Simulation summary

Crystal	Space group	System	Theory	Remark	Surface energy σ [J/m2]	experimental value
hexagonal intermetallic Ni3Sn	P6_3/mmc	(0001)-oriented surface, 8.4 Å film	DFT (PBE)	doubtful: it includes the strain energy of another functional's geometry	1.30	-
lautite (CuAsS)	Pnma	(001) surface, 8.1 Å film	rSCAN	doubtful: it includes the strain energy of another functional's geometry	1.07	-
monoclinic Cr3Te4	-	(001)-oriented surface, 18.4 Å film	r2SCAN meta-GGA	doubtful: it includes the strain energy of another functional's geometry	0.88	-
orthorhombic intermetallic WPtPd	Imm2	(100)-oriented surface, 6.9 Å film	rev-vdW-DF2	doubtful: it includes the strain energy of another functional's geometry	2.85	-
WSiC2	R3m	(11-20) surface, 4.7 Å film	PET-OMat-S (machine-learned potential)	-	1.97	-
rhombohedral Ag2ClBr	R-3m	(11-20)-oriented surface, 5.9 Å film	PET-MAD-S 1.6 (machine-learned potential)	-	0.40	-
orthorhombic magnesium cadmium zinc oxide (MgCdZn2O4)	Amm2	(010)-oriented surface, 11.8 Å film	vdW-DF	doubtful: it includes the strain energy of another functional's geometry	2.32	-
hexagonal zinc metatitanate	-	(11-20)-oriented surface, 10.1 Å film	SevenNet-0 (machine-learned potential)	-	0.96	-
zinc blende ZnO	-	(110)-oriented surface, 9.8 Å film	rigid-ion Morse (force field)	-	1.29	-
trigonal aluminum gallium phosphide (AlGaP2)	P3m1	(11-20)-oriented surface, 5.8 Å film	DFT (PBEsol)	doubtful: it includes the strain energy of another functional's geometry	0.92	-
D019 Ti3Sn	P6_3/mmc	(0001)-oriented surface, 7.0 Å film	DFT-LDA	doubtful: it includes the strain energy of another functional's geometry	1.92	-
monoclinic barium magnesium nitride (BaMg2N2)	P2/m	(110)-oriented surface, 10.7 Å film	r2SCAN+D4	doubtful: it includes the strain energy of another functional's geometry	-0.17	-
InGaPSb	P3m1	(11-20) surface, 6.3 Å film	DFT (PBE)	doubtful: it includes the strain energy of another functional's geometry	0.23	-
tetragonal thallium monoselenide	I4/mcm	(101)-oriented surface, 7.8 Å film	DFT (PBE)	doubtful: it includes the strain energy of another functional's geometry	0.31	-
rammelsbergite (NiAs2)	Pnnm	(100) surface, 11.7 Å film	DFT (PBEsol)	doubtful: it includes the strain energy of another functional's geometry	1.46	-
rhombohedral CaHfNP	R3m	(11-20)-oriented surface, 5.3 Å film	DFT (PBE)	-	1.06	-
orthorhombic LaSO	Cmce	(110)-oriented surface, 13.4 Å film	DFT (PBE)	doubtful: it includes the strain energy of another functional's geometry	0.90	-
orthorhombic lead tin oxide (PbSn3O8)	Cmmm	(010)-oriented surface, 3.5 Å film	revPBE+D3(BJ)	doubtful: it includes the strain energy of another functional's geometry	1.52	-
layered hexagonal aluminium nitride	P6_3/mmc	(0001)-oriented surface, 12.6 Å film	DFT-LDA	doubtful: it includes the strain energy of another functional's geometry	1.18	-
orthorhombic rubidium thallium telluride (RbTlTe)	Pnma	(010)-oriented surface, 7.7 Å film	DFT (PBEsol)	-	0.21	-
NaReO4	I41/a	(001) surface, 5.8 Å film	optB88-vdW	doubtful: it includes the strain energy of another functional's geometry	0.34	-
rutile hafnium(IV) oxide	-	(110)-oriented surface, 10.4 Å film	r2SCAN meta-GGA	-	1.37	-
trigonal LiCuClBr	P3m1	(11-20)-oriented surface, 15.5 Å film	r2SCAN+D3(BJ)	doubtful: it includes the strain energy of another functional's geometry	0.20	-
PdSbSe	P213	(001) surface, 12.6 Å film	PET-OMat-S (machine-learned potential)	-	0.38	-
MnP-type NiSi	Pnma	(001) surface, 11.2 Å film	WC	doubtful: it includes the strain energy of another functional's geometry	2.10	-
2H-copper(I) gallium oxide	P6_3/mmc	(11-20)-oriented surface, 7.4 Å film	PBE+U	doubtful: it includes the strain energy of another functional's geometry	1.01	-
RhO2	P42/mnm	(110) surface, 9.5 Å film	optB88-vdW	-	1.55	-
Ag	Fm-3m	(111) surface, 16.8 Å film	DFT (PBE)	-	0.73	Ag (Fm-3m): mean surface energy = 1.12 J/m² (at the melting point)
orthorhombic zirconium nickel zinc germanide (Zr2NiZnGe2)	Immm	(010)-oriented surface, 5.7 Å film	SevenNet-l3i5 (machine-learned potential)	-	1.55	-
monoclinic hafnium zirconate	P2_1/m	(010)-oriented surface, 5.4 Å film	DFT (PBE)	-	1.45	-
monoclinic SnGe2Se3	Cm	(010)-oriented surface, 4.0 Å film	PET-OMat-S (machine-learned potential)	-	0.15	-
CoCuAl	I4mm	(110) surface, 10.0 Å film	DFT (PBEsol)	-	2.05	-